* Sr3ZnO4 [Pm-3m]: PBEsol+U isotropic shear modulus μ (Hill approximation) 59.96 GPa, E_VRH 150.3 GPa, elastic modulus C11 195.8 GPa, elastic modulus C12 54.56 GPa, elastic modulus C44 53.76 GPa, Voigt-Reuss-Hill Poisson ratio ν_VRH 0.254
* AuCo3InNi [P-6m2]: PET-OMat-S (machine-learned potential) elastic modulus C44 21.57 GPa, Voigt-Reuss-Hill Poisson ratio ν_VRH 0.406, polycrystalline P-wave velocity 4.110 km/s, vt (polycrystal) 1.632 km/s, Debye temperature ΘD from the average sound velocity 229.1 K
* Ni5SbSn [P4/mmm]: SevenNet-0 (machine-learned potential) E_f -0.2 eV per atom
* NbCoSe2 [P-4m2], +2.4% biaxial strain in the (001) plane: HSE06 hybrid DFT theoretical Eg 0.0 eV